DFT results

Formula & Space group & System & Method & Remark & Result \\
\hline
the aqueous reaction Si(NH2)3(NHSiH3) + H3PO4 → NH3 + Si(NH2)2(NHSiH3)(OP(O)(OH)2) & - & undissociated molecules at 1 mol/L in pure water, no explicit solvent & DLPNO-CCSD(T)/CBS//B3LYP-D4 plus ωB97M-V/SMD solvation & checked against only a few measurements & Gibbs energy of reaction at 25 °C -78.3 kJ/mol \\
SiOCH, modeled as methylated amorphous SiO$_2$ with 2.8 Si-CH$_3$ and 1.4 OH per nm² & - & tricarbonyl(trimethylenemethane)ruthenium adsorbed on a full inhibitor layer of bis(dimethylamino)dimethylsilane (bound by SiMe2(NMe2)2 + H* → SiC4H12N* + C2H7N; 0.7 per nm²), supercell area of 1.45 nm² & transition-state theory on ωB97M-V//r²SCAN+rVV10 & not checked against measurements; one patch of a glass that a learned potential made; the slab may have a lower form; with estimated vibrations & Arrhenius activation energy of molecular desorption (250 °C) 0.51 eV; log10 of the rate constant of molecular desorption in s⁻¹ (150 °C) 11.4; log10 of the rate constant of molecular desorption in s⁻¹ (250 °C) 12.6 \\
the gas-phase reaction AsCl2(NHtBu) → AsCl2 + NHtBu & - & - & PBE0-D3(BJ) & - & As-N distance to the leaving ligand in the reactant 1.800 Å; total Wiberg-Mayer bond order to the leaving ligand 1.03; relaxed force constant of the bond that breaks 348 N/m; Bader charge on the leaving ligand in the reactant -0.40 e; electronic dissociation energy to unrelaxed fragments 289 kJ/mol \\
decomposition CH3C(CH2)NC(CH3)NCCH3* → CH3CNC(CH3)NC(CH2)CH2* + H* over Ni-terminated δ-Ni2Si(100), indexed with b < a < c & - & - & optB88-vdW//rev-vdW-DF2 & not checked against measurements & reaction energy (each species adsorbed separately) 0.41 eV \\
bare TiN(100) & - & ordered monolayer of the amine C18H39N (R-NH2 → RNH2*, R = octadecyl), 3.74 molecules per nm², 1 per cell & r²SCAN+rVV10 on rev-vdW-DF2 geometries & this kind of calculation missed its lab check; such changes were mostly too negative & change in work function on coating -1.50 eV \\
W (110), bare & - & reaction Hf(NMe2)4 → Hf(NMe2)3* + NMe2* (Hf(NMe2)4 = tetrakis(dimethylamido)hafnium) at a full inhibitor layer of hexamethyldisilazane (bound by SiMe3(NHSiMe3) → Si2C6H18N* + ½ H2; 2.0 per nm²), supercell area of 1.48 nm² & optB88-vdW//r²SCAN+rVV10 & not checked against measurements; from a constrained structure, not a true saddle; the inhibitors move aside, over an unknown barrier & transition-state energy (relative to the separated reactants) 2.58 eV; activation barrier (from the adsorbed state) 3.37 eV; shift of the transition-state energy by the inhibitor (inhibited less uninhibited surface, each at its best site) 5.55 eV \\
m-hafnium dioxide & - & boron in an interstitial position, N↑ − N↓ equivalent to 0 μB at q = +1 and 1 μB at q = 0 & HSE06 & one charge is never the lowest (negative U) & mass-weighted displacement ΔQ between the charge states (+1/0) 2.55 amu^½ Å; largest displacement of an atom between the charge states (+1/0) 0.22 Å \\
the reaction Ir(cyclo[CCH2CH2CHCHCH2CH2CH])* → Ir* + cyclo[CCH2CH2CHCHCH2CH2CH]* on Ir(111) precovered with 3.9 C per nm² & - & 1.03 nm² cell & optB88-vdW//rev-vdW-DF2 & this method puts whole depositions too far uphill; the layer rearranges into a higher form than its reference, and a lower one may exist; the search may have missed a lower arrangement of the layer & reaction energy (each species adsorbed separately) 1.61 eV \\
TiO$_2$ in the rutile structure with Al on 2 of the Ti sites and Li on 2 of the interstitial sites in 8 formula units & - & stress-free C2 cell, most stable atomic arrangement found, axes from the ideal rutile unit cell (a ≤ b) & r²SCAN+rVV10 & not checked against measurements & lattice constant a 4.601 Å; lattice constant b 4.728 Å; lattice constant c 2.889 Å; volume per formula unit 31.42 Å³; largest deviation of a cell angle from 90° 0.7 degrees \\
bond-breaking step that turns adsorbed AlHI into adsorbed AlH plus iodine adatom on Al/Ir-terminated IrAl(110) & - & - & rev-vdW-DF2 & the barrier may be far too high, as the path may not begin at the reactant's lowest pose; DFT didn't follow the whole path; the saddle is mainly another motion than the bond's breaking & Al-I distance in the transition state (breaking bond) 2.75 Å; magnitude of the transition state's imaginary frequency (rigid slab) 14 cm-1; net Bader charge on the adsorbate in the transition state 0.80 e; zero-point correction to the forward barrier -0.01 eV \\
low-density amorphous structure of InGaZnO$_4$ at 5.24 grams per cubic centimetre & - & Ga atom (bonded to 4 O; 2.43 Å from the defect) at an O vacancy holding two H (charge +2; as one H on metal and a hydroxyl; the missing O was bonded to 2 Ga and 1 Zn; nearest metals Ga at 1.7 Å, Ga at 1.9 Å, In at 4.0 Å, Ga at 4.0 Å and Zn at 4.2 Å) & HSE06 on r²SCAN geometries & such values missed their lab check; a learned potential made the glass & quadrupole coupling C_Q of ⁷¹Ga 9.8 MHz \\
clean (010) surface of β-Ga$_2$O$_3$ & - & S atom (in C2H5S; bonded to C, and to 2 Ga of the surface) of reacted EtSH (split into C2H5S (on Ga) and H (on O)), surface coverage 0.73 nm⁻² & PBEsol ΔSCF on r²SCAN+rVV10 geometries & its lab check passed, but had no case like this; the surface is metastable, as it has a lower form; other products may be lower & core-level S 2p3/2 binding energy (from the vacuum level of the adsorbate-free surface, calibrated to one measured line) 168.71 eV \\
aqueous [Zn(H2P2O7)(H2O)4] & - & octahedral, singlet, ligand bound by 2 phosphoryl O, protonated at phosphoryl O ×2; ligand, in any protonation state: pyrophosphate & ωB97M-V/SMD//B3LYP-D4 with no outer waters & - & HOMO energy -10.694 eV; LUMO energy (may be a diffuse state) 0.385 eV; continuum solvation energy -298.7 kJ/mol; dipole moment 25.63 D \\
C–C bond cleavage (C2* → 2 C*) on the Al-terminated (110) surface of Al$_3$Ti & - & - & harmonic transition-state theory on r²SCAN+rVV10//rev-vdW-DF2 & the same calculation in rev-vdW-DF2 missed its lab check on barriers; the saddle has no imaginary mode on a rigid slab & log10 of the forward rate constant in s⁻¹ (200 °C) -2.3; log10 of the forward rate constant in s⁻¹ (300 °C) 0.3; log10 of the forward rate constant in s⁻¹ (400 °C) 2.1; log10 of the backward rate constant in s⁻¹ (300 °C, per site at unit coverages) 6.3 \\
2H-WSe$_2$ (P63/mmc) with a substitutional Ta_W density of 3.2×10²⁰ cm⁻³ (2% of the W sublattice) & - & layered bulk crystal, periodic neutral dopants, pristine r2SCAN+rVV10 cell, no SOC & LAK on r²SCAN+rVV10 geometries & not checked against measurements & shift of the valence band edge on doping (aligned at the host's cores) 0.046 eV; spectral weight kept by the valence band edge 97 %; share of the valence band edge on Ta 2.4 %; shift of the conduction band edge on doping (aligned at the host's cores) 0.019 eV; spectral weight kept by the conduction band edge 99 %; share of the conduction band edge on Ta 0.4 % \\
free pair of neutral iron and arsenic atoms & - & lowest state found, head-on (180° c.m. scattering), c.m. energies & scalar-relativistic ωB97M-V & not checked against measurements & distance of closest approach (at 1000 eV) 0.550 Å; distance of closest approach (at 3000 eV) 0.3867 Å \\
scandium trialuminide & Pm-3m, No. 221 & cobalt on the aluminum site, Δμ$_i$ ≤ 0 and vacancy E$_f$ ≥ 0 as the only bounds on the rich limits, no limits from other compounds & RPBE on r²SCAN geometries & not checked against measurements & solution energy (Al-rich, Co from bulk Co) 0.04 eV; solution energy (Sc-rich, Co from bulk Co) -0.54 eV \\
the aqueous cleavage of the W-O bond of WO2(OH)-OWO2OH (a cluster model of WO3) by HF with H3O⁺ & - & 3 further explicit waters, etchant at 1 mol/L, its parts already together, a path on which the metal first binds the new group & r²SCAN-D4/SMD//B3LYP-D4 & this method missed its lab check; the change with temperature is unreliable; the metal has fewer neighbors than in many solids, so may react far more easily than its film; the metal may hold too few waters; ωB97M-V's barriers on metals are below measured ones; forms with a further bridge, which can be much lower, were left out & log10 of the Eyring rate per bond in s⁻¹ (80 °C, 1 mol/L of preassociated etchant) 5.0 \\
e + SnF$_4$(PH$_3$) → PH$_3$ + SnF$_4$+ + 2e (dissociative ionization, gas phase) & - & - & ωB97M-V//ωB97X-D3(BJ) & not checked against measurements & thermochemical threshold energy at 0 K 14.55 eV \\
CH$_3$CH$_2$CHC(ads) → CH$_3$CHCHC(ads) + H(ads) on Si-terminated NbSi$_2$(10-12) & - & - & RPBE//rev-vdW-DF2 & - & activation barrier from the adsorbed reactant 1.19 eV \\
bimolecular gas-phase exchange ZrF$_4$ + Al(CH$_3$)$_2$Cl → ZrClF$_3$ + Al(CH$_3$)$_2$F & - & - & collision-limit rate theory on ωB97M-V//ωB97X-D3(BJ) & not checked against measurements; no saddle was found, and the real rate may be far lower; the pair may be trapped as a complex & log10 of an upper bound on the rate constant in cm³ molecule⁻¹ s⁻¹ (100 °C, high-pressure limit) -9.6; log10 of an upper bound on the rate constant in cm³ molecule⁻¹ s⁻¹ (200 °C, high-pressure limit) -9.6; log10 of an upper bound on the rate constant in cm³ molecule⁻¹ s⁻¹ (300 °C, high-pressure limit) -9.5; log10 of an upper bound on the rate constant in cm³ molecule⁻¹ s⁻¹ (400 °C, high-pressure limit) -9.5 \\
ordered Hf$_{0.5}$Zr$_{0.5}$O$_2$ & P2$_1$, No. 4 & germanium on the hafnium site, ordered alloy & r²SCAN with HSE06 band edges + a polaron self-interaction correction & a charge may not be stable; the host's gap may be too narrow; the carriers probably lie mostly on the host's atoms & transition level above valence band (+1/0) 0.88 eV; transition level below conduction band (+1/0) 4.83 eV \\
the gas-phase reaction HfCpCl3 + cyclo[CH2SiH2CH2SiH2] → Hf(CH2SiH2CH2SiH2Cl)CpCl2 & - & second reactant: a molecular model of a carbosilane ring of two Si; surface modeled: a low-k organosilicate & transition-state theory with Eckart tunneling on PW6B95-D3(BJ)//ωB97X-D3(BJ) & not checked against measurements; another of the model's groups binds in the highest saddle, which may lie too low & log10 of the rate constant in cm³ molecule⁻¹ s⁻¹ (100 °C, high-pressure limit) -31.4; log10 of the rate constant in cm³ molecule⁻¹ s⁻¹ (200 °C, high-pressure limit) -28.2; log10 of the rate constant in cm³ molecule⁻¹ s⁻¹ (300 °C, high-pressure limit) -26.1; log10 of the rate constant in cm³ molecule⁻¹ s⁻¹ (400 °C, high-pressure limit) -24.6 \\
gadolinium-doped wurtzite AlN (25% of cation sites) & - & no applied stress, one quasirandom Al$_{36}$Gd$_{12}$N$_{48}$ supercell, single-domain homogeneous reversal by way of the h-BN-type structure & r²SCAN+rVV10 & - & spontaneous polarization (half the charge switched along c) 114.1 μC/cm²; mean travel of the anions relative to the cations 1.156 Å; effective charge of an anion over its travel -2.98 e \\